First-principles data

compound, symmetry, system, theory, maximum atomic displacement in the host lattice [Å]
SnZnSe2, R3m, "Sn_{i}^0, supercell size: 28 atoms", PBE+D3(BJ), 1.575
ordered Mg0.5Zn0.5Ag3, P4/mmm, "Mg_{i}^0, supercell size: 32 atoms", r²SCAN, 2.847
Si-XII, -, "H_{i}^0, supercell size: 32 atoms", PBEsol, 0.497
ordered Zr0.25Ti0.75Si, Pm, "B_{i}^0, supercell size: 32 atoms", PBE, 0.243
NiO, R-3m, "H_{i}^0, supercell size: 28 atoms", PBE, 0.267
Y3Hf3CoHg2, Amm2, "Y_{Hf}^0 (next to 2 Co), supercell size: 27 atoms", PBEsol, 0.158
InB2P2As, I-4m2, "neutral B-on-P antisite, 30-atom cell", PBEsol, 0.308
ordered BeSe0.75S0.25, P-43m, "O_{i}^0, supercell size: 64 atoms", r²SCAN, 0.650